Computed values

rev-vdW-DF2 predicts that a NH2 overlayer on Al-terminated D023-ZrAl3(110) (1.47 nm² cell) (remark: the surface itself rearranges; at best metastable in rev-vdW-DF2; lies above a mixture of thinner and denser layers in rev-vdW-DF2; may be far too high, as forms that rebuild the surface were set aside) has an eΦ at an adsorbate coverage of 15.0 per nm² of 2.23 eV and a Bader net charge per adsorbed species (mean) at 15.0/nm² of -0.88 e.
r2SCAN predicts that a free-standing 1.28 nm thick (0001) film of WC [P-6m2] (9 atomic layers, both faces W-terminated, with 6.8 H atoms/nm² adsorbed in an ordered layer on the top face) (remark: this method missed its lab check on elements' work functions) has an average work function of the top and bottom surfaces of 4.69 eV.
PBEsol on rescaled r2SCAN geometries gives a freestanding 1.4 nm (11-20) film of Ni2Al3 [#164] (7 atomic layers) (remark: this method missed its lab check on elements' work functions) an electron work function of 4.79 eV.
rev-vdW-DF2 predicts that a layer of adsorbed cyclopentadienyl (Cp) on the Al-terminated (100) surface of NiAl (1.49 nm² cell) has an eΦ at an adsorbate coverage of 2.7 per nm² of 3.69 eV, a Bader net charge per adsorbed species (mean) at 2.7/nm² of -2.03 e, an eΦ at an adsorbate coverage of 3.3 per nm² of 3.91 eV, a Bader net charge per adsorbed species (mean) at 3.3/nm² of -1.76 e, an eΦ at an adsorbate coverage of 4.0 per nm² of 4.17 eV and a Bader net charge per adsorbed species (mean) at 4.0/nm² of -1.37 e.
RPBE on rescaled r2SCAN geometries gives a free-standing 0.81 nm diameter [100] nanowire of IrSi [Pnma] (20 atoms per repeat, as Ir10Si10) (remark: this method missed its lab check on elements' work functions; partly reconstructed from the ideal cut; counted from a Fermi level inside its gap) an electron work function of 4.70 eV.
RPBE//r2SCAN+rVV10 predicts that ZrN(100), bare before modification, with each of 1.2 N per nm² replaced by 3 Cl (0.84 nm² cell) has an E_vac − E_F of 4.39 eV and a Φ(modified) − Φ(unmodified) of 2.26 eV.
RPBE on rescaled r2SCAN geometries predicts that a freestanding 0.63-nm-diameter nanowire oriented along the [100] direction of Ta2Si [#140] (12 atoms per repeat, as Ta8Si4) (remark: this method missed its lab check on elements' work functions) has an electron work function of 3.77 eV.
RPBE on rescaled r2SCAN geometries predicts that a freestanding 0.65-nm-diameter nanowire oriented along the [0001] direction of Ta2N [#164] (12 atoms per repeat, as Ta8N4) (remark: this method missed its lab check on elements' work functions) has an electron work function of 3.51 eV.
RPBE on rescaled r2SCAN geometries gives a freestanding 0.79 nm (100) film of PtAl2 [#225] (5 atomic layers, both faces Al-terminated) (remark: this method missed its lab check on elements' work functions) an electron work function of 3.76 eV.
r2SCAN+rVV10 predicts that F-covered Pd(111) at a coverage of 22.9 F atoms/nm², starting from the clean surface (0.79 nm² cell) (remark: a rebuilt layer, which a real surface needn't reach; r2SCAN+rVV10's magnetism here may be an artefact; this method missed its lab check on level shifts) has an E_vac − E_F of 6.32 eV and a Φ(modified) − Φ(unmodified) of 1.06 eV.
rev-vdW-DF2 predicts that an adlayer of CHC on Rh(100) (1.16 nm² cell) has an eΦ at an adsorbate coverage of 6.9 per nm² of 3.81 eV, a Bader net charge per adsorbed species (mean) at 6.9/nm² of -0.47 e, an eΦ at an adsorbate coverage of 7.7 per nm² of 3.58 eV, a Bader net charge per adsorbed species (mean) at 7.7/nm² of -0.44 e, an eΦ at an adsorbate coverage of 8.6 per nm² of 3.51 eV and a Bader net charge per adsorbed species (mean) at 8.6/nm² of -0.42 e.
RPBE on rescaled r2SCAN geometries gives a freestanding 1.17 nm (10-10) film of Ru [#194] (10 atomic layers, both faces Ru-terminated and cut 0.78 Å above the next layer, with 8.7 F atoms/nm² adsorbed in an ordered layer on the top face) (remark: this method missed its lab check on elements' work functions) an average work function of the top and bottom surfaces of 5.44 eV.
r2SCAN on rescaled PBEsol geometries predicts that a free-standing 4 nm thick (111) film of Co [Fm-3m] (20 atomic layers) (remark: this method missed its lab check on elements' work functions) has an electron work function of 5.11 eV.
rev-vdW-DF2 gives an adlayer of atomic Cu on Al/Cu-terminated θ-CuAl2(101) (1.41 nm² cell) (remark: the surface itself rearranges; lies above a mixture of thinner and denser layers in rev-vdW-DF2) an eΦ at an adsorbate coverage of 4.3 per nm² of 4.54 eV and a Bader net charge per adsorbed species (mean) at 4.3/nm² of -1.10 e.
r2SCAN+rVV10 gives O-covered Ag(111) at a coverage of 20.8 O atoms/nm², starting from the clean surface (0.86 nm² cell) (remark: a rebuilt layer, which a real surface needn't reach; the slab may be too thin; this method missed its lab check on level shifts) an E_vac − E_F of 5.13 eV and a Φ(modified) − Φ(unmodified) of 0.62 eV.
r2SCAN+rVV10 predicts that Br-covered W(110) at a coverage of 3.5 Br atoms/nm², starting from the clean surface (0.85 nm² cell) (remark: this method missed its lab check on level shifts) has an E_vac − E_F of 4.32 eV and a Φ(modified) − Φ(unmodified) of -0.61 eV.